Compound  Symmetry  System  Method  Remark  Formation enthalpy [eV]
Sn3PtSe8  P-3m1, #164  neutral Se-site vacancy (V(Se)) (site 3 of 4), 36-atom simulation cell, with respect to the elemental phases  r²SCAN+rVV10  -  2.30
FeB-type lanthanum monosilicide  -  neutral La-site vacancy (V(La)), Si-rich limit, 32-atom supercell  DFT (LDA)  doubtful: it includes the strain energy of another functional's geometry  1.88
InAl2N3  Cm, #8  neutral Al-site vacancy (V(Al)) (site 2 of 4), 36-atom simulation cell, with respect to the elemental phases  SevenNet-l3i5+D3(BJ) (machine-learned potential)  -  9.65
Zr3AlN  Cmcm  neutral Zr vacancy (15-fold site), 30-atom cell, from the pure elements  DFT-r2SCAN  doubtful: it includes the strain energy of another functional's geometry  3.74